Simulation summary

With PBE+D3(BJ), we obtain for a neutral vacant iodine site (next to 3 Sn) in PbSnBr2I2 [R3m] (simulation box of 24 atoms) a mean radial displacement of the defect's first coordination shell (positive outward) of -0.234 Å and a largest displacement of a host atom of 0.366 Å.

Calculations on a neutral vacant germanium site (4-fold site) in Ge4SnSiN8 [R3m] (simulation box of 28 atoms) with GGA-PBE yield a mean radial displacement of the defect's first coordination shell (positive outward) of 0.138 Å and a largest displacement of a host atom of 0.231 Å.

With r²SCAN, we obtain for a neutral Ta vacancy (next to 5 Al, 7 Cu and 4 Ta) in TaCuAl [Amm2] (36-atom cell) a mean radial displacement of the defect's first coordination shell (positive outward) of 0.005 Å and a largest displacement of a host atom of 0.074 Å.

Calculations on a neutral N vacancy (next to 4 Mo and 2 W) in WMoN2 [Pmm2] (32-atom cell) with GGA-PBE yield a mean radial displacement of the defect's first coordination shell (positive outward) of -0.004 Å and a largest displacement of a host atom of 0.080 Å.

With GGA-PBE, we obtain for a neutral gallium antisite on the aluminum site (site 3 of 3) in GaAl5As6 [C2/m] (simulation box of 36 atoms) a mean radial displacement of the defect's first coordination shell (positive outward) of 0.031 Å and a largest displacement of a host atom of 0.052 Å.

With GGA-PBEsol, we obtain for a neutral scandium antisite on the aluminum site in Sc2Ga2AlN5 [R-3m] (simulation box of 40 atoms) a mean radial displacement of the defect's first coordination shell (positive outward) of 0.067 Å and a largest displacement of a host atom of 0.071 Å.

Calculations on a neutral vacant tin site in ordered Sn0.125Si0.875 [R3m] (simulation box of 32 atoms) with GGA-PBE yield a mean radial displacement of the defect's first coordination shell (positive outward) of -0.459 Å and a largest displacement of a host atom of 0.679 Å.

With GGA-PBEsol, we obtain for a neutral vacant tungsten site (site 2 of 3) in ordered W0.75Mo0.25O3 [P4] (simulation box of 32 atoms) a mean radial displacement of the defect's first coordination shell (positive outward) of -0.458 Å and a largest displacement of a host atom of 1.771 Å.

With GGA-PBEsol, we obtain for a neutral vacant nitrogen site in YInN2 [R-3m] (simulation box of 28 atoms) a mean radial displacement of the defect's first coordination shell (positive outward) of 0.017 Å and a largest displacement of a host atom of 0.073 Å.

Calculations on a neutral sulfur antisite on the antimony site in BiSbS3 [P-1] (simulation box of 30 atoms) with PBE+D3(BJ) yield a mean radial displacement of the defect's first coordination shell (positive outward) of 0.022 Å and a largest displacement of a host atom of 0.444 Å.

Calculations on a neutral vacant oxygen site (site 3 of 4) in ordered Hf0.25Ti0.75O2 [P-4m2] (simulation box of 48 atoms) with GGA-PBEsol yield a mean radial displacement of the defect's first coordination shell (positive outward) of 0.053 Å and a largest displacement of a host atom of 0.206 Å.

Calculations on a neutral platinum antisite on the sulfur site in Pt3SSe5 [P3m1] (simulation box of 36 atoms) with PBE+D3(BJ) yield a mean radial displacement of the defect's first coordination shell (positive outward) of 0.021 Å and a largest displacement of a host atom of 0.116 Å.

Calculations on a neutral vacant tantalum site (site 2 of 2) in Ta2WMoSe8 [Pmm2] (simulation box of 24 atoms) with PBE+D3(BJ) yield a mean radial displacement of the defect's first coordination shell (positive outward) of 0.003 Å and a largest displacement of a host atom of 0.085 Å.

Calculations on a neutral zirconium antisite on the hafnium site (site 2 of 2) in ordered Hf0.75Zr0.25O2 [I-42m] (simulation box of 24 atoms) with GGA-PBEsol yield a mean radial displacement of the defect's first coordination shell (positive outward) of 0.017 Å and a largest displacement of a host atom of 0.018 Å.

With GGA-PBEsol, we obtain for a neutral vacant barium site in Ba2TiSnO6 [Amm2] (simulation box of 30 atoms) a mean radial displacement of the defect's first coordination shell (positive outward) of 0.064 Å and a largest displacement of a host atom of 0.115 Å.

With GGA-PBE, we obtain for a neutral vacant zinc site in ilmenite zinc metastannate (simulation box of 40 atoms) a mean radial displacement of the defect's first coordination shell (positive outward) of 0.128 Å and a largest displacement of a host atom of 0.175 Å.

With GGA-PBE, we obtain for a neutral vacant oxygen site in germanium dioxide [P43212] (simulation box of 24 atoms) a mean radial displacement of the defect's first coordination shell (positive outward) of -0.280 Å and a largest displacement of a host atom of 0.380 Å.

With GGA-PBEsol, we obtain for a neutral vacant oxygen site (next to 1 Al and 3 Ga) in GaAlO3 [Cm] (simulation box of 30 atoms) a mean radial displacement of the defect's first coordination shell (positive outward) of -0.056 Å and a largest displacement of a host atom of 0.386 Å.

Calculations on a neutral vacant iron site in half-Heusler niobium iron antimonide (simulation box of 24 atoms) with GGA-PBE yield a mean radial displacement of the defect's first coordination shell (positive outward) of -0.051 Å and a largest displacement of a host atom of 0.094 Å.

Calculations on a neutral vacant oxygen site (next to 3 Mn) in Zn2Mn3O8 [P63mc] (simulation box of 26 atoms) with GGA-PBEsol yield a mean radial displacement of the defect's first coordination shell (positive outward) of -0.001 Å and a largest displacement of a host atom of 0.042 Å.

With GGA-PBEsol, we obtain for a neutral vacant carbon site (site 3 of 6) in SnSi5C6 [P3m1] (simulation box of 48 atoms) a mean radial displacement of the defect's first coordination shell (positive outward) of 0.010 Å and a largest displacement of a host atom of 0.160 Å.

Calculations on a neutral vacant vanadium site in zircon-type lutetium orthovanadate [I41/amd] (simulation box of 36 atoms) with r²SCAN yield a mean radial displacement of the defect's first coordination shell (positive outward) of 0.041 Å and a largest displacement of a host atom of 0.114 Å.

With PBE+D3(BJ), we obtain for a neutral sulfur antisite on the selenium site (site 1 of 4) in Hf3TiS4Se4 [P3m1] (simulation box of 48 atoms) a mean radial displacement of the defect's first coordination shell (positive outward) of -0.024 Å and a largest displacement of a host atom of 0.026 Å.

Calculations on a neutral O vacancy (next to 2 Al, 1 Cu and 1 In) in Cu3In2AlO6 [C2/m] (36-atom cell) with GGA-PBE yield a mean radial displacement of the defect's first coordination shell (positive outward) of -0.053 Å and a largest displacement of a host atom of 0.711 Å.

Calculations on a neutral phosphorus antisite on the aluminum site (site 3 of 3) in GaAl3P2As2 [Pm] (simulation box of 32 atoms) with GGA-PBE yield a mean radial displacement of the defect's first coordination shell (positive outward) of 0.056 Å and a largest displacement of a host atom of 0.137 Å.

Calculations on a neutral Au-on-In antisite (site 1 of 3) in Au2In3Sn [R3m] (24-atom cell) with GGA-PBEsol yield a mean radial displacement of the defect's first coordination shell (positive outward) of 0.041 Å and a largest displacement of a host atom of 0.102 Å.

Calculations on a neutral Ta vacancy in theta-TaN [P-6m2] (36-atom cell) with GGA-PBEsol yield a mean radial displacement of the defect's first coordination shell (positive outward) of 0.102 Å and a largest displacement of a host atom of 0.150 Å.

Calculations on a neutral vacant lithium site in LiMgPtSn [F-43m] (simulation box of 32 atoms) with GGA-PBEsol yield a mean radial displacement of the defect's first coordination shell (positive outward) of -0.096 Å and a largest displacement of a host atom of 0.143 Å.

Calculations on a neutral N vacancy (site 4 of 6) in In2GaN3 [Pm] (24-atom cell) with GGA-PBEsol yield a mean radial displacement of the defect's first coordination shell (positive outward) of -0.013 Å and a largest displacement of a host atom of 0.208 Å.

Calculations on a neutral zinc antisite on the tellurium site (site 5 of 6) in CdHgZn4Te6 [P3m1] (simulation box of 36 atoms) with GGA-PBE yield a mean radial displacement of the defect's first coordination shell (positive outward) of 0.002 Å and a largest displacement of a host atom of 1.018 Å.

With GGA-PBE, we obtain for a neutral vacant tellurium site (site 4 of 6) in Cd2ZnTe3 [P3m1] (simulation box of 36 atoms) a mean radial displacement of the defect's first coordination shell (positive outward) of 0.026 Å and a largest displacement of a host atom of 0.995 Å.

With r²SCAN, we obtain for a neutral vacant silicon site (next to 4 Si) in ordered Si0.875Ge0.125 [P-43m] (simulation box of 32 atoms) a mean radial displacement of the defect's first coordination shell (positive outward) of -0.269 Å and a largest displacement of a host atom of 0.428 Å.